According to r²SCAN, La2Rh4FeP3 (P-4m2) has a vt (polycrystal) of 2.864 km/s and an elastic Debye temperature θD of 371.3 K.

At the HSE06 level, BaAg2 (Cmmm, no. 65) shows a vt (polycrystal) of 1.496 km/s and an elastic Debye temperature θD of 158.7 K.

At the SevenNet-0 (machine-learned potential) level, Cs3H2F (Cmcm, no. 63) shows a vt (polycrystal) of 1.492 km/s and an elastic Debye temperature θD of 153.7 K.

According to PBEsol, MnPd3Ni4 (I4/mmm, no. 139) has a vt (polycrystal) of 2.927 km/s and an elastic Debye temperature θD of 421.5 K.

According to PBEsol, Cd3SbBr3 (Pm, no. 6) has a vt (polycrystal) of 1.040 km/s and an elastic Debye temperature θD of 104.5 K.

At the r²SCAN level, ScCr2B6 (P6/mmm, no. 191) shows a vt (polycrystal) of 6.604 km/s and an elastic Debye temperature θD of 1058 K.

At the PBEsol level, ScIn2YN4 (Pmm2, no. 25) shows a vt (polycrystal) of 2.620 km/s and an elastic Debye temperature θD of 351.1 K.

According to r²SCAN, Mn2PtPdNi2 (P4/mmm, no. 123) has a vt (polycrystal) of 2.546 km/s and an elastic Debye temperature θD of 356.9 K.